A V_P center in P₂TeS₆ (space group R3) (3a site at x = 0, y = 0, z = 0, growth conditions giving the lowest defect formation energy) was studied in r2SCAN+rVV10 with HSE06 band edges, where its formation energy with Fermi level in mid gap equals 1.08 eV. Within r2SCAN with HSE06 band edges, S on O's site in monazite-type BiPO4 (space group P21/c) (site 4e at 0.18 0.51 0.24, in the growth that favours it most) (remark: further charges may be stable) is found to have a formation energy with Fermi level in mid gap of 1.42 eV.